Computed values

formula & space group & functional & result \\
\hline
BaAgAuSiSe$_4$ & C2, No. 5 & PET-OMat-S (machine-learned potential) & modulus of rigidity (Hill average) 10.05 GPa; polycrystalline Young's modulus (Hill) 26.97 GPa; largest normal-mode wavenumber at the simulation cell's Brillouin-zone center 398.7 cm⁻¹; E$_{mix}$ (ref. BaAu$_2$SiSe$_4$ and BaAg$_2$SiSe$_4$, both I222) 0.820 meV/atom; VRH Poisson's ratio 0.342; polycrystalline longitudinal sound velocity 2.675 km/s \\
CdGeP$_2$ chalcopyrite & - & r2SCAN & modulus of rigidity (Hill average) 39.22 GPa; polycrystalline Young's modulus (Hill) 100.1 GPa; elastic constant C$_{11}$ 113.4 GPa; elastic constant C$_{12}$ 53.97 GPa; elastic constant C$_{13}$ 58.58 GPa; elastic constant C$_{33}$ 100.6 GPa \\
SbOCl$_2$Br & C2/m, No. 12 & rVV10 & modulus of rigidity (Hill average) 12.70 GPa; polycrystalline Young's modulus (Hill) 32.28 GPa; VRH Poisson's ratio 0.271 \\
MgNi$_2$O$_3$ & C2/m, No. 12 & PBEsol & modulus of rigidity (Hill average) 95.42 GPa; polycrystalline Young's modulus (Hill) 246.6 GPa; largest on-site spin moment 1.367 Bohr magnetons; VRH Poisson's ratio 0.292; polycrystalline longitudinal sound velocity 7.435 km/s; polycrystalline shear wave velocity 4.029 km/s \\
Cu$_2$ZnSiSe$_2$Te$_2$ & Fmm2, No. 42 & PET-OMAD-S (machine-learned potential) & modulus of rigidity (Hill average) 25.12 GPa; polycrystalline Young's modulus (Hill) 66.44 GPa; VRH Poisson's ratio 0.322; polycrystalline longitudinal sound velocity 4.127 km/s; polycrystalline shear wave velocity 2.113 km/s; Θ$_D$ (elastic) 246.5 K \\
LuBiO$_2$S & P3m1, No. 156 & PET-OMAD-S (machine-learned potential) & modulus of rigidity (Hill average) 58.72 GPa; polycrystalline Young's modulus (Hill) 147.4 GPa; elastic constant C$_{11}$ 175.6 GPa; elastic constant C$_{12}$ 59.27 GPa; elastic constant C$_{13}$ 63.02 GPa; elastic constant C$_{33}$ 182.6 GPa \\
LiInO$_2$ & I$\bar{4}$2d, No. 122 & MACE-MPA-0 (machine-learned potential) & modulus of rigidity (Hill average) 23.68 GPa; polycrystalline Young's modulus (Hill) 62.93 GPa; elastic constant C$_{11}$ 68.00 GPa; elastic constant C$_{12}$ 53.98 GPa; elastic constant C$_{13}$ 55.76 GPa; elastic constant C$_{33}$ 92.93 GPa \\
ordered LaSe$_{0.75}$S$_{0.25}$At & Cm, No. 8 & PET-MAD-S 1.6+D3(BJ) (machine-learned potential) & modulus of rigidity (Hill average) 8.45 GPa; polycrystalline Young's modulus (Hill) 22.09 GPa; largest normal-mode wavenumber at the simulation cell's Brillouin-zone center 245.0 cm⁻¹; E$_{mix}$ (ref. LaSAt and LaSeAt, both R$\bar{3}$m) 3.356 meV/atom; VRH Poisson's ratio 0.307 \\
ordered Mg$_{0.5}$Cd$_{0.25}$Zn$_{0.25}$O & P$\bar{4}$m2, No. 115 & SevenNet-0 (machine-learned potential) & modulus of rigidity (Hill average) 35.06 GPa; polycrystalline Young's modulus (Hill) 95.21 GPa; elastic constant C$_{11}$ 176.9 GPa; elastic constant C$_{12}$ 59.10 GPa; elastic constant C$_{13}$ 100.2 GPa; elastic constant C$_{33}$ 131.6 GPa \\
LuInO$_3$ & Imma, No. 74 & PBEsol & modulus of rigidity (Hill average) 46.09 GPa; polycrystalline Young's modulus (Hill) 125.7 GPa; VRH Poisson's ratio 0.363; polycrystalline longitudinal sound velocity 5.010 km/s; polycrystalline shear wave velocity 2.320 km/s \\
YPb$_2$BiO$_6$ & C2/m, No. 12 & PBEsol & modulus of rigidity (Hill average) 51.38 GPa; polycrystalline Young's modulus (Hill) 135.1 GPa; VRH Poisson's ratio 0.314; polycrystalline longitudinal sound velocity 4.607 km/s; polycrystalline shear wave velocity 2.398 km/s \\
Zn$_2$ZrO$_4$ & Imma, No. 74 & SevenNet-0 (machine-learned potential) & modulus of rigidity (Hill average) 45.90 GPa; polycrystalline Young's modulus (Hill) 123.9 GPa; VRH Poisson's ratio 0.350; polycrystalline longitudinal sound velocity 6.016 km/s; polycrystalline shear wave velocity 2.889 km/s; Θ$_D$ (elastic) 418.5 K \\
Sc$_2$CoRu$_2$Ir & C2/m, No. 12 & MACE-MPA-0 (machine-learned potential) & modulus of rigidity (Hill average) 59.99 GPa; polycrystalline Young's modulus (Hill) 162.4 GPa; largest normal-mode wavenumber at the simulation cell's Brillouin-zone center 282.3 cm⁻¹; E$_{mix}$ (ref. Sc$_2$Ru$_3$Ir and Sc$_2$Co$_3$Ir, both R$\bar{3}$m) -3.135 meV/atom; VRH Poisson's ratio 0.354; polycrystalline longitudinal sound velocity 5.294 km/s \\
LuTaN$_2$O & Pmc2$_1$, No. 26 & PET-OMat-S (machine-learned potential) & modulus of rigidity (Hill average) 83.54 GPa; polycrystalline Young's modulus (Hill) 211.7 GPa; VRH Poisson's ratio 0.267; polycrystalline longitudinal sound velocity 4.993 km/s; polycrystalline shear wave velocity 2.815 km/s; Θ$_D$ (elastic) 400.7 K \\
CsAgAu$_2$Se$_2$ & C2/m, No. 12 & PET-OMat-S (machine-learned potential) & modulus of rigidity (Hill average) 4.26 GPa; polycrystalline Young's modulus (Hill) 10.98 GPa; VRH Poisson's ratio 0.290; polycrystalline longitudinal sound velocity 1.517 km/s; polycrystalline shear wave velocity 0.825 km/s; Θ$_D$ (elastic) 83.69 K \\
NiPtAu$_8$ & P4/m, No. 83 & EAM (force field) & modulus of rigidity (Hill average) 31.76 GPa; polycrystalline Young's modulus (Hill) 89.59 GPa; largest normal-mode wavenumber at the simulation cell's Brillouin-zone center 144.9 cm⁻¹; E$_{mix}$ (ref. PtAu$_4$ and NiAu$_4$, both I4/m) -3.942 meV/atom; VRH Poisson's ratio 0.411; polycrystalline longitudinal sound velocity 3.344 km/s \\
LaSc4P4As & Imm2 & SevenNet-l3i5 (machine-learned potential) & modulus of rigidity (Hill average) 35.55 GPa; polycrystalline Young's modulus (Hill) 93.81 GPa; largest normal-mode wavenumber at the simulation cell's Brillouin-zone center 325.1 cm⁻¹; E$_{mix}$ (ref. La$_5$P$_4$As and Sc$_5$P$_4$As, both Immm) 60.54 meV/atom; VRH Poisson's ratio 0.320; polycrystalline longitudinal sound velocity 5.707 km/s \\
ordered Ga$_{0.5}$Al$_{0.5}$Bi & I$\bar{4}$2d, No. 122 & PBEsol & modulus of rigidity (Hill average) 21.44 GPa; polycrystalline Young's modulus (Hill) 55.05 GPa; elastic constant C$_{11}$ 62.19 GPa; elastic constant C$_{12}$ 32.56 GPa; elastic constant C$_{13}$ 32.64 GPa; elastic constant C$_{33}$ 62.12 GPa \\
Li$_5$AgCu$_4$ & Cmmm, No. 65 & PET-MAD-S 1.6 (machine-learned potential) & modulus of rigidity (Hill average) 24.50 GPa; polycrystalline Young's modulus (Hill) 61.56 GPa; largest normal-mode wavenumber at the simulation cell's Brillouin-zone center 449.5 cm⁻¹; VRH Poisson's ratio 0.256; polycrystalline longitudinal sound velocity 3.938 km/s; polycrystalline shear wave velocity 2.254 km/s \\
KB2AsO6 & R-3 & SevenNet-l3i5 (machine-learned potential) & modulus of rigidity (Hill average) 40.52 GPa; polycrystalline Young's modulus (Hill) 100.8 GPa; elastic constant C$_{11}$ 221.9 GPa; elastic constant C$_{12}$ 39.70 GPa; elastic constant C$_{13}$ 34.39 GPa; elastic constant C$_{33}$ 55.68 GPa \\
BeAl$_2$SiN$_4$ & I$\bar{4}$2m, No. 121 & PET-OMAD-S (machine-learned potential) & modulus of rigidity (Hill average) 135.2 GPa; polycrystalline Young's modulus (Hill) 332.2 GPa; elastic constant C$_{11}$ 309.6 GPa; elastic constant C$_{12}$ 146.5 GPa; elastic constant C$_{13}$ 148.1 GPa; elastic constant C$_{33}$ 335.0 GPa \\
ordered In$_{0.5}$Al$_{0.5}$As$_{0.75}$Sb$_{0.25}$ & Amm2, No. 38 & PET-OMAD-S (machine-learned potential) & modulus of rigidity (Hill average) 26.48 GPa; polycrystalline Young's modulus (Hill) 68.46 GPa; VRH Poisson's ratio 0.292; Vickers hardness H$_V$ from an empirical formula 3.999 GPa; polycrystalline longitudinal sound velocity 4.311 km/s; polycrystalline shear wave velocity 2.334 km/s \\
ordered Ba$_{0.5}$Ca$_{0.5}$AuP & P$\bar{3}$m1, No. 164 & HSE06 & modulus of rigidity (Hill average) 40.21 GPa; polycrystalline Young's modulus (Hill) 100.9 GPa; elastic constant C$_{11}$ 155.7 GPa; elastic constant C$_{12}$ 52.80 GPa; elastic constant C$_{13}$ 34.58 GPa; elastic constant C$_{33}$ 90.79 GPa \\
HfV$_2$CN$_2$ & I4mm, No. 107 & MACE-MPA-0 (machine-learned potential) & modulus of rigidity (Hill average) 135.3 GPa; polycrystalline Young's modulus (Hill) 346.1 GPa; elastic constant C$_{11}$ 498.0 GPa; elastic constant C$_{12}$ 228.4 GPa; elastic constant C$_{13}$ 129.1 GPa; elastic constant C$_{33}$ 411.4 GPa \\